DFT results

MgZnO2 (Cmmm), (010) surface, 7.9 Å film / rigid-ion Morse (force field) / surface energy: 2.91 J/m²